DFT results

Q: What does MACE-MPA-0 (machine-learned potential) give for trigonal BaSr2Ti3O9 (barium strontium titanium oxide) (P3m1)?
A: The average volume per atom is 13 A^3/atom.